DFT results

crystal & space group & case & observed & theory & remark & result \\
\hline
CaZr2Pd9 & P4/mmm, #123 & - & - & anisotropic Eliashberg theory in r2SCAN & - & superconducting transition temperature from anisotropic Eliashberg theory in r2SCAN, including any correction for spin-orbit coupling 0.0 K \\
ordered Cd0.5Zn0.5Se0.5S0.5 & R3m, #160 & - & - & r2SCAN+rVV10 & - & formation enthalpy -0.77 eV per atom \\
post-perovskite CaPtO3 & - & - & - & full matrix elements in PBEsol, on HSE06's bands & - & hole mobility calculated with full matrix elements 3.2 cm²/Vs \\
NiVTe2 & P-3m1, #164 & - & - & r2SCAN+rVV10 & - & maximum atomic magnetic moment μ_max 2.37 μB; μ_0M_s 0.00 T; magnitude of the spin polarization at the Fermi level 0.00 % \\
Ca2Sc2Sn2O & I4/mmm & (001) surface & - & r2SCAN & - & surface energy per unit area 0.47 J m-2 \\
MnP-type rhodium monoarsenide & - & - & - & r2SCAN & - & intrinsic London penetration depth from r²SCAN, with any correction for spin-orbit coupling 75 nm; ξ0 (clean limit, r2SCAN + any SOC correction) 703 nm; λep⟨(ħω)²⟩ 127.5 meV²; logarithmic average phonon frequency ω_log in r2SCAN, including any spin-orbit correction 15.3 meV \\
NdScBr3 & C2/m, #12 & - & - & r2SCAN+rVV10 & 4f moments left out & total magnetic moment per atom 0.00 μ_B/atom \\
Ca3N2 (calcium nitride) & Ia-3, #206 & - & band gap 1.55 eV (α, anti-bixbyite) & HSE06 & - & theoretical smallest valence-to-conduction band separation at the same k-point 2.09 eV \\
BaTeO4 (barium tellurate) & Pbcn, #60 & (010) face & - & r2SCAN & - & surface energy per unit area 0.55 J m-2 \\
Hg2ZnSe3(100) surface & Imm2, #44 & - & - & r2SCAN & - & surface energy per unit area 0.24 J m-2 \\
monoclinic bismuth titanate & - & - & Bi4Ti3O12 (phase not stated): refractive index 2.59 (single crystal) & r2SCANh, of the electrons alone, at long wavelengths & - & linear birefringence 0.085; refraction index 2.420 \\
Na2Er2B2TeO10(100) surface & P21/c, #14 & - & - & r2SCAN & - & surface energy per unit area 0.93 J m-2 \\
Li2SrSiTe4 & I-42m, #121 & - & - & r2SCAN+rVV10 & - & V/N 29.6 A^3/atom \\
perovskite lanthanum lutetium oxide & - & - & optical gap 5.6 eV (perovskite) & HSE06 & - & theoretical smallest valence-to-conduction band separation at the same k-point 6.36 eV; calculated density 8.19 g/cm^3; formation energy with respect to competing phases 9 meV atom⁻¹ \\
CaLa2Sb2 & I4/mmm, #139 & - & - & r2SCAN+rVV10 & - & maximum atomic magnetic moment μ_max 0.07 μB; μ_0M_s 0.00 T; magnitude of the spin polarization at the Fermi level 0.00 %; energy change from FM to the most stable non-FM ordering -11 meV per magnetic atom \\
LuFe4Al8 & I4/mmm, #139 & - & - & r2SCAN & - & bulk elastic modulus 122 GPa \\